{"compound": "InSn2TaO6", "space_group": "Fm-3m, no. 225", "method": "DFT-PBEsol", "remark": "without LO-TO splitting", "highest zone-center phonon frequency [cm-1]": 864}
{"compound": "KV2S2O", "space_group": "P4/mmm, no. 123", "system": "+0.8% (001) biaxial strain", "method": "DFT-PBEsol", "strain normal to the (001) plane [%]": -0.458}
{"compound": "Lu4FeZn3", "space_group": "P4/mmm", "method": "HSEsol", "volume [Å³/atom]": 19.7}
{"compound": "zinc blende mercury selenide", "space_group": "F-43m, no. 216", "method": "AM05", "formation energy [eV/atom]": -0.30, "measured": "formation enthalpy = -59 kJ/mol (cubic)"}
{"compound": "FeAl5", "space_group": "P-62m, no. 189", "system": "alternating spin-up and spin-down (10-11) planes", "method": "DFT-PBEsol", "volume [Å³/atom]": 14.2}
{"compound": "ScMnRuGe2", "space_group": "I-4m2", "method": "DFT-PBEsol", "formation energy [eV/atom]": -0.49}
{"compound": "TiTaCo3Ir", "space_group": "R3m, no. 160", "method": "PET-OMat-S (machine-learned potential)", "lowest optical phonon at the zone centre (negative if imaginary) [cm⁻¹]": -72.64}
{"compound": "IrMn", "space_group": "P4/mmm", "system": "+1.5% biaxial strain in the (001) plane, other dimensions held", "method": "DFT-HSE06", "density of states within about 0.4 eV of the Fermi level [states/eV per atom]": 0.749, "spin polarisation near the Fermi level [%]": -8.38, "largest spin moment on one atom [μB]": 3.990}
{"compound": "Sc2FeGa4Sn2", "space_group": "I4/mmm, no. 139", "system": "+0.75% (001) biaxial strain", "method": "OFR2", "computed band gap [eV]": 0.00}
{"compound": "C14H8O2", "space_group": "P21/c, no. 14", "method": "HSE06+D3(BJ)", "remark": "doubtful", "mean electron effective mass [m_e]": 2.57}
{"compound": "Ta10Si6C", "space_group": "P-31m, no. 162", "method": "DFT-PBEsol", "computed band gap [eV]": 0.00}
{"compound": "IrOBr", "space_group": "Pmmn", "method": "r2SCAN+D3(BJ)", "density [g/cm³]": 8.853, "mean distance to the nearest neighbour [Å]": 2.183, "lattice constant a [Å]": 3.425, "lattice constant b [Å]": 4.035, "lattice constant c [Å]": 7.821, "mean distance from the O site to its 4 nearest neighbours [Å]": 2.117}
{"compound": "Ba6Zn2HgIn3", "space_group": "Immm, no. 71", "system": "[010], [100] shear strain component = +4.5%", "method": "DFT-PBEsol", "density of states within about 0.4 eV of the Fermi level [states/eV per atom]": 0.724, "energy relative to the unstrained cell [meV/atom]": 4.890, "shear stress [GPa]": 0.991}
{"compound": "Mg2AgGaTe3Se", "space_group": "Cm, no. 8", "method": "DFT-HSE06", "computed band gap [eV]": 2.16}
{"compound": "Si2BiO3", "space_group": "Cmcm, no. 63", "method": "rev-vdW-DF2", "volume [Å³/atom]": 18.9}
{"compound": "Ba4AsTe2I", "space_group": "I4/mmm, no. 139", "method": "mBEEF", "hole mass (harmonic mean over directions) [m_e]": 0.655}
{"compound": "Nb6FeAl2", "space_group": "P-62m, no. 189", "method": "DFT-HSE06", "formation energy [eV/atom]": -0.07}
{"compound": "W3MoO12", "space_group": "I4mm", "method": "evGW0@r2SCAN", "remark": "doubtful", "extinction coefficient at 589 nm": 0.030}
{"compound": "ZrTi2MoZn2", "space_group": "Cmmm, no. 65", "method": "DFT-r2SCAN", "volume [Å³/atom]": 16.6}
{"compound": "FeIn", "space_group": "P6/mmm, no. 191", "system": "uud state", "method": "DFT-PBEsol", "net magnetic moment [μB/atom]": 0.32}
{"compound": "pyrochlore-type lanthanum zirconate", "system": "biaxially strained by +2.4% in the (111) plane, cell otherwise fixed", "method": "DFT-r2SCAN", "computed smallest direct gap [eV]": 4.533}
{"compound": "C5H4N2O3S2", "space_group": "P-1, no. 2", "system": "external pressure of 1 GPa", "method": "rVV10", "hole mass (harmonic mean over directions) [m_e]": 1.732}
{"compound": "MnVSe3", "space_group": "P21/m", "system": "+0.75% biaxial strain in the (001) plane", "method": "DFT (LDA)", "density of states within about 0.2 eV of the Fermi level [states/eV per atom]": 0.731, "largest spin moment on one atom [μB]": 3.306}
{"compound": "BaRuO4", "space_group": "I41/amd, no. 141", "system": "using the CaRuO4 cell parameters", "method": "DFT-HSE06", "net magnetic moment [μB/atom]": 0.00}